Calculated properties

Crystal & Space group & Case & Functional & Remark & Result \\
\hline
Ti$_2$CrTe$_4$ & C2/m, No. 12 & - & CHGNet 0.3.0 (machine-learned potential) & - & atomic volume 23.9 Å3/atom \\
L21 AlCo$_2$Ta & - & iridium atom occupying a cobalt lattice site (IrCo), 1 in 16 & DFT-r2SCAN & - & substitution energy E$_{sub}$ -0.66 eV \\
(010) Yb$_2$OS$_2$ surface & P2$_1$/c, No. 14 & 13.4 Å film & GAM & doubtful: it includes the strain energy of another functional's geometry & specific surface energy 1.00 J m⁻² \\
V$_3$AlO$_6$ & Cm, No. 8 & - & DFT-PBEsol & doubtful: the cell and its end members may not have kept one structure & E$_{mix}$ (ref. Al$_2$O$_3$ and V$_2$O$_3$, both C2/m) 61.66 meV per atom \\